Calculated properties

the (11-20) ordered ZnS$_{0.25}$Se$_{0.75}$ surface in R3m (t$_{film}$ = 9.8 Å) was studied in r²SCAN, where its E$_{vac}$ − E$_{VBM}$ equals 6.01 eV.